bare wurtzite ZnO(10-10), reaction ZnEt* → Zn* + Et* (further dissociation; following ZnEt2 → ZnEt* + Et*; the grafted Zn is bonded to one O of the surface), 1.34 nm² cell / r2SCAN+rVV10 / TS distance between the C and Zn atoms that become bonded 2.20 angstrom / TS distance between the Zn and O atoms that become bonded 1.85 angstrom / TS bond length of the Zn–C bond that is cleaved 4.33 angstrom / lower bound on the imaginary frequency of the transition state 58 cm^-1